First-principles data

Crystal  Space group  Case  Functional  Result
TeP2O6F2  P-3, no. 147  -  SevenNet-l3i5+D3(BJ) (machine-learned potential)  shear modulus (Hill average) 16.57 GPa; Young's modulus (Hill average) 39.95 GPa; elastic constant C11 54.10 GPa; elastic constant C12 6.04 GPa; elastic constant C13 13.39 GPa; elastic constant C33 32.46 GPa
Ba2VS4  I4/mmm, no. 139  point defect In_V, substitution level 1/5  PBEsol  substitution energy 1.84 eV
LaCuIn2  -  (001)-oriented slab, thickness ≈ 11 Å, indices referred to the ordered cell, Al substituted for the outermost In  r2SCAN  density of states within about 0.2 eV of the Fermi level 0.662 states/eV per atom
Sr2Pd2In3  C2/m  Sn substituting for In (4-fold site), 1 in 12  SevenNet-l3i5 (machine-learned potential)  substitution energy -0.23 eV